Calculated properties

| Formula | Symmetry | System | Theory | Result |
|---|---|---|---|---|
| Cs3Au3Bi2 | R-3m | 197Au Mössbauer spectrum | r²SCAN+rVV10 | ΔE_Q(Au) -4.32 mm/s; EFG tensor eigenvalue V_zz for Au -40.5 ×10²¹ V/m²; EFG asymmetry parameter η at the Au site 0.20 |
| CuAuGa2S4 | I-4 | 197Au Mössbauer spectrum | r²SCAN | ΔE_Q(Au) 0.36 mm/s; EFG tensor eigenvalue V_zz for Au 3.40 ×10²¹ V/m²; EFG asymmetry parameter η at the Au site 0.00 |
| orthorhombic Mg2Ir2Zn | Immm, no. 71 | recoil-free γ-ray resonance absorption by iridium-193 | r²SCAN | ΔE_Q(Ir) -4.67 mm/s; EFG tensor eigenvalue V_zz for Ir -28.5 ×10²¹ V/m²; EFG asymmetry parameter η at the Ir site 0.61 |
| Co5IrTe12 | C2/m | 193Ir Mössbauer spectrum | r²SCAN+rVV10 | ΔE_Q(Ir) 0.11 mm/s |
| rhombohedral BaMg12Au6 | R-3m, no. 166 | recoil-free γ-ray resonance absorption by gold-197 | r²SCAN | ΔE_Q(Au) -0.85 mm/s; EFG tensor eigenvalue V_zz for Au -8.04 ×10²¹ V/m²; EFG asymmetry parameter η at the Au site 0.06 |
| Y6Pd5Au | Immm | 197Au Mössbauer spectrum | r²SCAN | ΔE_Q(Au) -0.07 mm/s |
| triclinic C18H14AuCl2PS | P-1, no. 2 | recoil-free γ-ray resonance absorption by gold-197 | r²SCAN+rVV10 | ΔE_Q(Au) 2.47 mm/s; EFG tensor eigenvalue V_zz for Au 22.1 ×10²¹ V/m²; EFG asymmetry parameter η at the Au site 0.58 |
| Rh3AuGa2 | P4/mmm | 197Au Mössbauer spectrum | r²SCAN | ΔE_Q(Au) 0.45 mm/s; EFG tensor eigenvalue V_zz for Au 4.28 ×10²¹ V/m²; EFG asymmetry parameter η at the Au site 0.00 |
| tetragonal NiPtAu | I4mm, no. 107 | recoil-free γ-ray resonance absorption by gold-197 | r²SCAN | ΔE_Q(Au) 0.11 mm/s; EFG tensor eigenvalue V_zz for Au 0.99 ×10²¹ V/m²; EFG asymmetry parameter η at the Au site 0.00 |
| orthorhombic Ta2WAu | Cmmm, no. 65 | recoil-free γ-ray resonance absorption by gold-197 | r²SCAN | ΔE_Q(Au) 2.43 mm/s; EFG tensor eigenvalue V_zz for Au 19.9 ×10²¹ V/m²; EFG asymmetry parameter η at the Au site 1 |
| CaAu4Al3 | P4/mmm | 197Au Mössbauer spectrum | r²SCAN | ΔE_Q(Au) -0.71 mm/s; EFG tensor eigenvalue V_zz for Au -6.68 ×10²¹ V/m²; EFG asymmetry parameter η at the Au site 0.14 |
| orthorhombic Zr3AuP | Cmcm, no. 63 | recoil-free γ-ray resonance absorption by gold-197 | r²SCAN | ΔE_Q(Au) -2.72 mm/s; EFG tensor eigenvalue V_zz for Au -25.0 ×10²¹ V/m²; EFG asymmetry parameter η at the Au site 0.40 |